Simulation summary

Task: estimate the rev-vdW-DF2 result for the reaction MoH(Cp)* → Mo(Cp)* + H* on Mo/Si-terminated tetragonal MoSi2(110) (remark: this method missed its lab check; the top lies below the separated reactants or products).
Answer: ETS − EIS, with the adsorbed reactant as initial state 0.76 eV

Task: estimate the r²SCAN+rVV10//rev-vdW-DF2 result for the dissociation of adsorbed C2H5 into adsorbed CH3CH and H on Ir(100) (remark: the same calculation in rev-vdW-DF2 missed its lab check).
Answer: ETS − EIS, with the adsorbed reactant as initial state 0.05 eV

Task: estimate the optB88-vdW//rev-vdW-DF2 result for SiHBr(ads) → SiH(ads) + Br(ads) on HfSi(210) (Si termination, b < c < a setting) (remark: the same calculation in rev-vdW-DF2 missed its lab check).
Answer: ETS − EIS, with the adsorbed reactant as initial state 0.01 eV

Q: What does r²SCAN+rVV10//rev-vdW-DF2 give for the reaction Al(acac)* → Al* + acac* on Al-terminated Ni2Al3(10-11) (acac: acetylacetonate) (remark: the same calculation in rev-vdW-DF2 missed its lab check)?
A: The ETS − EIS, with the adsorbed reactant as initial state is 0.87 eV.

Q: What does RPBE//rev-vdW-DF2 give for the reaction Hdmap* → dmap* + H* on Al/Cu-terminated η2-CuAl(001) (axes b < c < a) (Hdmap: 1-dimethylamino-2-propanol, dmap: 1-dimethylamino-2-propoxide)?
A: The ETS − EIS, with the adsorbed reactant as initial state is 0.42 eV and the transition-state level on the energy profile, with the gas-phase reactant as zero is 0.18 eV.

Task: estimate the RPBE//rev-vdW-DF2 result for the reaction RuCp2* → Ru(Cp)* + (Cp)* on Ru(0001) precovered with 7.5 CO per nm² (1.59 nm² cell) (remark: DFT didn't follow the whole path; the reactant is unbound in this method, so this means little).
Answer: ETS − EIS, with the adsorbed reactant as initial state 1.24 eV

Q: What does RPBE//rev-vdW-DF2 give for the reaction Rh(acac)(cod)* → Rh(cod)* + acac* on Rh(111) precovered with 10.2 Si per nm² (1.57 nm² cell, acac: acetylacetonate, cod: 1,5-cyclooctadiene) (remark: a bond is so stretched that an adsorbate may be little more than its pieces; an adsorbed state may be short-lived; only an estimate, as no saddle converged)?
A: The ETS − EIS, with the adsorbed reactant as initial state is 0.24 eV.

Task: estimate the optB88-vdW//rev-vdW-DF2 result for the reaction SiH3Cl* → SiH3* + Cl* on Ni/Si-terminated NiSi(111) precovered with 1.9 (Cp) per nm² (1.54 nm² cell) (remark: the same calculation in rev-vdW-DF2 missed its lab check on clean surfaces' barriers; an adsorbed state may be short-lived).
Answer: ETS − EIS, with the adsorbed reactant as initial state 0.18 eV

Task: estimate the rev-vdW-DF2 result for Ta(CO)2* dissociation into Ta(CO)* + CO* on the nitrogen-terminated (10-11) surface of ε-TaN (remark: this method missed its lab check).
Answer: ETS − EIS, with the adsorbed reactant as initial state 0.84 eV

Q: What does rev-vdW-DF2 give for CH2NH(ads) → CH2N(ads) + H(ads) on CoSi2(110) with mixed Co/Si termination (remark: this method missed its lab check)?
A: The ETS − EIS, with the adsorbed reactant as initial state is 1.29 eV and the transition-state level on the energy profile, with the gas-phase reactant as zero is -0.65 eV.

Q: What does RPBE//rev-vdW-DF2 give for AlH2Cl_ads → AlH2_ads + Cl_ads on aluminum-terminated NiAl(100) (remark: an earlier saddle may be higher)?
A: The ETS − EIS, with the adsorbed reactant as initial state is 0.44 eV and the transition-state level on the energy profile, with the gas-phase reactant as zero is -1.76 eV.

Task: estimate the RPBE//rev-vdW-DF2 result for the reaction CH2C(O)CHCC* → CHC(O)CHCC* + H* on Al/Ru-terminated RuAl(110).
Answer: ETS − EIS, with the adsorbed reactant as initial state 0.85 eV